Simulation summary

Compound & Space group & System & Functional & Remark & Result \\
\hline
hexagonal La$_2$O$_3$ & No. 164 & copper incorporated on the lanthanum sublattice (Cu$_{\mathrm{La}}$), in its lowest form at each charge & DFT-HSE06 & not checked against measurements & V$_{rel}$ (q = -2, E$_F$ = VBM) 7.6 Å³; relaxation volume for q = -2, E$_F$ at the CBM 5.9 Å³; change in formation energy per unit tensile biaxial strain in the (001) plane for charge state -2 with the Fermi level at the valence band maximum -77 meV/%; strain sensitivity of the defect formation energy under [100] uniaxial tensile stress, signed minimum over orientations (q = -2, Fermi level at VBM) -15 meV/%; maximum strain derivative of the defect formation energy over orientations, uniaxial tension along [100], charge state -2, Fermi level at the VBM -9 meV/% \\
clean (110) surface of molybdenum & - & reaction [C4H9O3P]H* + MoCl5 → [C4H9O3P]MoCl4* + HCl at a full inhibitor layer of butylphosphonic acid (bound by BuPO3H2 → PC4H10O3* + ½ H2; 5.9 per nm²), less one molecule per cell,, 1.54 nm² cell, gas at 10 Pa & transition-state theory on r2SCAN+rVV10 & not checked against measurements; each molecule is taken to wait as the bound ion; from a constrained structure, not a true saddle; the adsorbed precursor is ionized, so this holds only at about one per cell; the reference layer relaxed to a lower form; with estimated vibrations & log10 of the prefactor of the reaction from the adsorbed state in s⁻¹ at 400 °C 12.0; log10 of the first-order rate constant for reaction of the adsorbed species, in s⁻¹, at 400 °C -6.8 \\
low-density amorphous InGaZnO$_4$ (5.24 g/cm³) & - & In atom (neighbours O at 2.06, 2.08, 2.09, 2.15 and 2.16 Å; nearest metal Ga at 2.93 Å; 4.96 Å from the defect) at an O vacancy holding one H (charge 0; as H on metal; the missing O was bonded to 1 In, 1 Ga and 1 Zn; nearest metals Ga at 1.9 Å, Zn at 2.3 Å, In at 2.3 Å, Zn at 2.7 Å and In at 3.2 Å) & DFT-r2SCAN & a learned potential made the glass; it may ionize in a larger cell; this form is never the stable one in HSE06 & s-orbital spin population in the atom's PAW sphere 0.002 electrons; atomic p spin population (PAW sphere) 0.000 electrons; spin-up minus spin-down d occupation in the atom's PAW sphere 0.000 electrons \\
Ga–O bond cleavage in Ga(OH)$_2$(H$_2$O)-OGa(OH)$_2$(H$_2$O) (a cluster model of Ga$_2$O$_3$) by H$_2$SO$_4$ in aqueous solution & - & 3 further explicit waters, etchant at 1 mol/L, its parts already together, a path on which the metal first binds the new group & ωB97M-V/SMD//B3LYP-D4 & this method missed its lab check; includes the metal's uptake of water; the metal may hold too few waters; forms with a further bridge, which can be much lower, were left out & E$_{el}$(reactant complex) − E$_{el}$(separated reactants) -137.9 kJ/mol; electronic energy of the first transition state (Ga-O bond formation) relative to the separated reactants -117.8 kJ/mol; E$_{el}$(intermediate) − E$_{el}$(separated reactants) with the bond intact and a new non-H2O ligand on the metal -160.5 kJ/mol; relative electronic energy of TS2 (Ga-O scission, separated reactants as zero) -108.4 kJ/mol; electronic energy of the product complex relative to the isolated reactants -135.1 kJ/mol \\
formation of the OsOCl$_2$⁺/Cl⁻ ion pair in electron collisions with free OsOCl$_3$ molecules & - & - & PBE0-D3(BJ)//ωB97X-D3(BJ) & not checked against measurements & E$_{th}$ (thermochemical, 0 K) 8.23 eV \\
AlMe3 adsorbed on a free monolayer of MoS2 & - & coverage 0.72 per nm², intact & RPBE-D3//r2SCAN+rVV10 & not checked against measurements; counts from the monomer, though the vapour can be largely dimers & E$_{ad}$ (negative values indicate attraction to the surface) -0.59 eV \\
Si & No. 227 & periodically ordered alloy containing 1 O_Si per 16 Si lattice sites, neutral Si15O cell of symmetry Imm2, in shear on (111) along [11-2], other stresses relaxed & DFT-r2SCAN & the cell distorts with no load, and only one orientation of that was followed & ΔV/V$_0$ at shear strain γ = 1.4% 0.0 %; ΔV/V$_0$ at shear strain γ = 3.5% 0.0 %; ΔV/V$_0$ at shear strain γ = 7% 0.0 %; ΔV/V$_0$ at shear strain γ = 10.5% -0.2 %; ΔV/V$_0$ at shear strain γ = 14% -0.5 %; ΔV/V$_0$ at shear strain γ = 17.5% -0.8 % \\
a-SiO$_2$ with a surface OH coverage of 4.1 per nm² & - & reaction [C4H12NSi]* + Ru(C6H6)(chd) → [C4H12NSi]Ru(C6H6)* + chd (Ru(C6H6)(chd) = (benzene)(1,3-cyclohexadiene)ruthenium) at a full inhibitor layer of bis(dimethylamino)dimethylsilane (bound by SiMe2(NMe2)2 + H* → SiC4H12N* + C2H7N; 2.1 per nm²), 1.45 nm² cell & r2SCAN+rVV10 & not checked against measurements; from a constrained structure, not a true saddle; one patch of a glass that a learned potential made; the slab has a lower form; the true top may be higher & transition-state level, with the zero of energy at the separated reactants 2.51 eV; activation barrier from the adsorbed state 3.27 eV \\
organosilicate glass (SiCOH) with one methyl group to three Si (modelled as Si30C10O55H30) & - & one CO molecule, at one cell's bottleneck, centred 1.69 Å from the nearest atom of the undisturbed glass, closest contact O to H 2.41 Å & rev-vdW-DF2 on r2SCAN+rVV10 geometries & not checked against measurements; the glass is a bond-switching model; a lower site may be missing & percolation barrier for diffusion through the glass, measured from the deepest site 0.78 eV \\
clean (111) surface of copper & - & reaction AlMe2(OiPr) → C5H12AlO* + H* (by C-H scission; AlMe2(OiPr) = isopropoxodimethylaluminium) at a full inhibitor layer of butanethiol (bound by BuSH → C4H9S* + ½ H2; 6.1 per nm²), 1.48 nm² cell, gas at 10 Pa & transition-state theory on r2SCAN+rVV10 & not checked against measurements; a surface atom is drawn up, over an unknown barrier; from a constrained structure, not a true saddle; the final products' energy is unknown; with estimated vibrations & log10(net TOF / s⁻¹) at 150 °C, without competing reactions -33.4; log10(net TOF / s⁻¹) at 250 °C, without competing reactions -27.3; log10(net TOF / s⁻¹) at 350 °C, without competing reactions -23.2 \\
α-Al2O3 & R-3c & Cu on Al's site, in its lowest form at each charge & DD-r2SCAN & the supercell may bias an open shell's anisotropy; not checked against measurements & rate of change of formation energy with (001) in-plane biaxial tensile strain at charge 0 -53 meV/%; dE_f/dε (uniaxial stress ∥ [100], tensile ε > 0, q = 0) -19 meV/% \\
gaseous Mg(SiH3)2⁻ & - & doublet, anion of: bis(silyl)magnesium & ωB97X-D3(BJ) & - & Hirshfeld charge on Mg -0.02 e; Hirshfeld charge on each silyl ligand -0.49 e; Hirshfeld N$_α$ − N$_β$ for the Mg atom 0.75; Hirshfeld spin population on each silyl ligand 0.12 \\
AlV$_2$C & No. 194 & H bound to the Al vacancy, H next to 3 V & DFT-r2SCAN & - & partial charge on hydrogen from Bader analysis -0.53 e; volume of the H atom's Bader basin 6.3 Å³ \\
undercoordinated C site (three Si neighbors, one dangling bond) to which F has been added near the boundary between Al$_2$O$_3$ and 4H-SiC(0001) & - & 1.0 Å into the 4H-SiC from interface 2, the C face, (000-1), of 4H-SiC against Al2O3 & DFT-r2SCAN & one site in one model; the site was built around H, so may be tight; a lower structure may be missing; not checked against measurements & E$_{bind}$ of F (isolated-atom reference, positive = stable against loss of the atom), same charge 0 with and without the atom 4.11 eV; binding energy with respect to free atomic fluorine (positive when bound) for E$_F$ at the valence band edge of 4H-SiC 4.11 eV; E$_{bind}$(F) (isolated-atom reference, exothermic positive, E$_F$ at midgap of 4H-SiC) 5.47 eV; binding energy relative to an isolated F atom with the Fermi level at the conduction band minimum of 4H-SiC (positive = bound) 6.77 eV \\
a Ge dangling bond (backed by two Si and one Ge) near the interface of SiO2 on relaxed Si0.5Ge0.5(001) & - & 1.4 Å into the Si0.5Ge0.5 from interface 1, total charge 0, reaction: Ge-H → bare Ge + H in a nearby bond & RPBE & one path at one site in one model; the same calculation in HSE06 missed its lab check & forward activation energy 1.90 eV; reverse energy barrier 0.42 eV; energy of reaction (final minus initial state) 1.48 eV \\
the reaction cyclo[C(CHC)CH(O)CHCHCHCH]* → cyclo[C(CHC)CH(O)CHCCHCH]* + H* on Ru(10-11) & - & - & harmonic transition-state theory on r2SCAN+rVV10//rev-vdW-DF2 & the same calculation in rev-vdW-DF2 missed its lab check on barriers & log10 of the rate constant of the forward reaction in s⁻¹ at 200 °C 7.2; log10 of the rate constant of the forward reaction in s⁻¹ at 300 °C 8.2; log10 of the rate constant of the forward reaction in s⁻¹ at 400 °C 9.0; log10(k$_{rev}$/s⁻¹) at 300 °C, per site at unit coverages 6.5 \\